Simulation summary

Within r2SCAN, a random alloy of Co21Ge1.5W0.5B6 (Fm-3m) is found to have a mean Co–Ge NN distance of 2.34 angstrom and a mean Co–W NN distance of 2.39 angstrom.